Task: estimate the HSE06 result for interstitial B (B(i)) in monoclinic hafnium oxide [P21/c] (total spin moment of 0 μB in the +3 charge state and 1 μB in the +2 charge state, with a metastable structure in the +3 charge state) (remark: one charge is never the lowest (negative U); such values missed their lab check).
Answer: lattice relaxation energy in charge state +3, starting from the relaxed structure of charge state +2 2.08 eV, Huang-Rhys parameter for charge state +3, from the relaxed geometry of charge state +2 53, effective phonon energy ħΩ in charge state +3, along the +3/+2 configuration coordinate 36 meV and effective phonon energy ħΩ in charge state +2, along the +3/+2 configuration coordinate 43 meV

Q: What does r2SCAN-D4//ωB97X-D3(BJ) give for gaseous AlH (name: aluminium monohydride) (remark: not checked against measurements)?
A: The EA_v is 0.40 eV.

Task: estimate the LAK on r2SCAN geometries result for a Zn atom (bonded to 4 O at 1.95 to 2.17 Å) in amorphous In-Ga-Zn-O (In:Ga:Zn = 5:1:3) (sample 4, generated by quenching, no defect introduced) (remark: such values missed their lab check; a learned potential made the glass).
Answer: ⁶⁷Zn C_Q 29.9 MHz

Q: What does r2SCAN+rVV10 give for a loss peak (mostly the O-H stretch of OH bonded to two Al; the lower in wavenumber of 2 such) in the infrared difference spectrum (after less before, reacting groups only, field normal to the surface, 20 cm-1 line width) of the step O-H* + MoCl5 → O-MoCl4* + HCl on hydroxyl-terminated α-Al2O3(0001) (15.3 μ-OH/nm²) (in-plane cell area of 1.4 nm²) (remark: such values missed their lab check in r2SCAN+rVV10; the product may have lower forms)?
A: The harmonic frequency is 3805 1/cm.

Task: estimate the RPBE//rev-vdW-DF2 result for the surface reaction CH3N(CH2)NH2* + O* ⟶ CH3N(CH)NH2* + OH* on the Ru(0001) slab (remark: not checked against measurements).
Answer: ΔE_rxn (species adsorbed separately) 0.57 eV

Q: What does transition-state theory on r2SCAN-D4//PBE0-D3(BJ) give for the gas-phase reaction Sn(iPr)4 → SnH(iPr)3 + propene (remark: not checked against measurements)?
A: The log10(k∞/s⁻¹) at 200 °C is -18.5, the log10(k∞/s⁻¹) at 300 °C is -12.9 and the log10(k∞/s⁻¹) at 400 °C is -8.9.

Task: estimate the RPBE//rev-vdW-DF2 result for SiH4 on the Si-terminated tetragonal MoSi2(112) surface at an initial Mo coverage of 19.4 atoms/nm² (in-plane cell area 1.24 nm²) (remark: the same calculation in rev-vdW-DF2 missed its lab check on clean surfaces; the surface itself rearranges; it may split as it lands; it binds differently on the clean surface).
Answer: shift in adsorption energy vs. the clean surface (positive if weaker) -2.09 eV

Task: estimate the HSE06 + Boltzmann transport with a constant mean free path result for Au2InGa2 [P63/mmc] (after r2SCAN structural relaxation) (remark: the same calculation in r2SCAN missed its lab check).
Answer: 1/(e·abs(mean R_H)) at 295 K 13.1 ×10²² cm⁻³ and Hall mobility at 295 K divided by the mean free path in nm 0.393 cm2/V·s

Task: estimate the scalar-relativistic ωB97M-V result for an isolated pair of neutral Na and Hf atoms (lowest electronic state found, relative to the separate atoms) (remark: not checked against measurements; lacks spin-orbit coupling, which matters here).
Answer: potential energy of interaction with the atoms 0.9 Å apart 139.3 eV, potential energy of interaction with the atoms 1 Å apart 92.32 eV, potential energy of interaction with the atoms 1.1 Å apart 62.19 eV, potential energy of interaction with the atoms 1.2 Å apart 42.18 eV, potential energy of interaction with the atoms 1.3 Å apart 28.64 eV and potential energy of interaction with the atoms 1.4 Å apart 19.63 eV

Q: What does ωB97X-D3(BJ) give for gaseous CoEt(CO)3⁺ (doublet, cation of: tricarbonyl(ethyl)cobalt)?
A: The max Hirshfeld ρ_spin on one CO ligand is 0.03.

Task: estimate the r2SCAN-D4//ωB97X-D3(BJ) result for the gas-phase dissociative ionization e⁻ + AlMe(NHMe) → AlMe + NHMe⁺ (rearranged) + 2 e⁻ (remark: not checked against measurements).
Answer: thermochemical threshold at 0 K 8.98 eV

Task: estimate the HSE06 result for a substitutional Pt impurity at the Si site (Pt(Si)) in sinoite (disilicon dinitride oxide).
Answer: shortest Pt–N bond length, q = -2 1.98 angstrom, Δr(Pt) from the lattice site, q = -2 0.59 angstrom, shortest Pt–N bond length, q = -3 2.02 angstrom, Δr(Pt) from the lattice site, q = -3 0.72 angstrom, shortest Pt–O bond length, q = -4 2.04 angstrom and Δr(Pt) from the lattice site, q = -4 0.82 angstrom

Task: estimate the transition-state theory on r2SCAN-D4//PBE0-D3(BJ) result for the gas-phase reaction AlMe2Cl + HF → AlMe2F + HCl (remark: not checked against measurements; the saddle lies below the separated products; the reactants first form a complex; the barrier from the reactants' complex may be much higher).
Answer: log10 k_eff (s⁻¹) per molecule at 100 Pa co-reactant pressure and 400 °C 6.5

Task: estimate the r2SCAN+rVV10 result for initially bare AlN(10-10), after replacing 4.3 N per nm² by 3 Cl each (surface area of 0.93 nm² per cell) (remark: a rebuilt layer, which a real surface needn't reach).
Answer: Q_Bader (mean, before modification) of surface Al that ends up bonded to 1 added Cl 2.48 e, Q_Bader (mean, after modification) of surface Al bonded to 1 added Cl 2.49 e, ⟨d(Al–N)⟩ of the intact back bonds before modification for surface Al bonded to 1 of the added Cl atoms 1.868 angstrom and ⟨d(Al–N)⟩ of the intact back bonds after modification for surface Al bonded to 1 of the added Cl atoms 1.862 angstrom

Task: estimate the scalar-relativistic r2SCAN result for a pair of neutral Y and Lu atoms in vacuum (lowest-lying state found, taken as positive with the positive pole at Lu).
Answer: permanent dipole moment (PDM) at R = 1.4 Å -0.54 D, permanent dipole moment (PDM) at R = 1.5 Å -0.55 D, permanent dipole moment (PDM) at R = 1.6 Å -0.60 D, permanent dipole moment (PDM) at R = 1.8 Å -2.45 D, permanent dipole moment (PDM) at R = 2 Å -1.31 D and permanent dipole moment (PDM) at R = 2.2 Å -1.77 D

Task: estimate the rev-vdW-DF2 result for the (011) facet of iridium monosilicide (IrSi) [Pnma] (outer planes as cut: Si2/Si2/Ir2/Ir2 at depths of 0.0/1.1/1.9/2.1 Å, axes: 5.6 × 3.3 × 6.3 Å) (remark: not checked against measurements).
Answer: specific surface energy (at mid-range chemical potentials) 2.36 J/m2, specific surface energy (Si-poor limit) 2.67 J/m2 and specific surface energy (Si-rich limit) 2.05 J/m2

Task: estimate the LAK ΔSCF on r2SCAN geometries result for the nearest metal to an H on metal at an O vacancy holding two H (charge 0) in amorphous In-Ga-Zn-O (In:Ga:Zn = 10:1:1) (remark: not checked against measurements; a learned potential made the glass).
Answer: In 3d XPS binding-energy shift from the element's average in the defect-free film (mean over 7 In-occupied sites) 0.01 eV, ΔE_B(In 3d) relative to the In average in the defect-free film (minimum of 7 In sites) -0.28 eV, E_b(In 3d, highest of 7 In sites) − E_b(In 3d, defect-free film mean) 0.33 eV and In 3d binding energy shift scatter (1σ, 7 sites where the selected atom is In) 0.25 eV

Q: What does PBEsol give for Si_Hf in an MIM capacitor (monoclinic HfO2(010) dielectric, Mo(110) electrodes, 5.6 extra O/nm²) (in m-HfO2, 3.1 Å from the outermost atomic plane of the electrode at interface 1, coordinated by 7 O, 9.4×10¹³ cm⁻²) (remark: one site in one model; includes another atom's leaving its site; not checked against measurements)?
A: The defect formation energy at the electrode's Fermi energy, with chemical potentials taken from Si and hcp Hf is 3.51 eV.

Task: estimate the PBE0-D3(BJ)//ωB97X-D3(BJ) result for the gas-phase reaction Al(CH3CH(CH3)O)(CH3)2 + Si(OOH)(OSiH3)3 → Al(OOSi(OSiH3)3)(CH3)2 + CH3CH(CH3)OH (second reactant: a molecular model of a hydroperoxide; surface modeled: silica) (remark: not checked against measurements; the new group bends back onto the metal, which a surface may not allow).
Answer: Δ_rH(298 K) -46.8 kJ/mol

Task: estimate the B2GP-PLYP-D3(BJ)//ωB97X-D3(BJ) result for the gas-phase dissociative electron attachment e⁻ + MoCl4(NEt2) → MoCl4 + NEt2⁻ (remark: not checked against measurements).
Answer: thermochemical threshold at 0 K 1.52 eV

Q: What does HSE06 give for a Si dangling bond (backed by three Si) with added H near the interface of SiO2 on Si(001) (0.8 Å into the Si from interface 2) (remark: one site in one model; a lower structure may be missing; this method missed its lab check)?
A: The binding energy of H relative to a free H atom (positive if bound), charge state 0 before and after binding is 3.41 eV, the E_bind (isolated H atom reference, E_F = E_VBM(Si), > 0 if bound) is 3.41 eV, the hydrogen binding energy referenced to the free atom for a Fermi level in the middle of the silicon band gap (positive when bound) is 3.41 eV and the energy gained on binding a free hydrogen atom when the Fermi level lies at the conduction band minimum of silicon is 3.11 eV.

Task: estimate the HSE06 on r2SCAN+rVV10 geometries result for Mg in place of Al at the 180° domain wall on (10-10) in wurtzite AlN (the zigzag inversion boundary IDB*, at +4% biaxial strain across the polar axis, charge -1, one defect per 94 Å² of wall) (remark: not checked against measurements; uncorrected for its images' field, which can attract the wall).
Answer: defect binding energy at the domain wall, where positive values favour binding 0.136 eV and absolute value of the defect energy difference between the two domains 0.000 eV

Task: estimate the scalar-relativistic r2SCAN result for a pair of neutral Ni and Mo atoms in vacuum (putative electronic ground state).
Answer: ε_HOMO(R = 0.25 Å) -2.86 eV, ε_HOMO(R = 0.3 Å) -4.59 eV, ε_HOMO(R = 0.35 Å) -3.82 eV, ε_HOMO(R = 0.4 Å) -3.74 eV, ε_HOMO(R = 0.45 Å) -3.96 eV and ε_HOMO(R = 0.5 Å) -4.19 eV

Task: estimate the transition-state theory on rev-vdW-DF2//r2SCAN+rVV10 result for the reaction MoOF4 → MoF4* + O* on clean Mo(110) surface (1.12 nm² supercell, gas pressure 10 Pa) (remark: this method missed its lab check on sticking probabilities; a higher saddle may lie on the way; a lower path may exist; a structure isn't fully relaxed; with estimated vibrations).
Answer: log10(r_net / s⁻¹) per site at 150 °C, competing reactions neglected 4.3, log10(r_net / s⁻¹) per site at 250 °C, competing reactions neglected 4.2, log10(r_net / s⁻¹) per site at 350 °C, competing reactions neglected 4.2 and log10(r_net / s⁻¹) per site at 450 °C, competing reactions neglected 4.2